Crystal  Space group  Case  Functional  Calculated max. energy gap near EF [eV]  Calculated ε(lowest unoccupied) − ε(highest occupied) [eV]
Zn3Se2Te  Imm2  I substituting for Se, 1 in 10  r2SCAN meta-GGA  1.560  0.000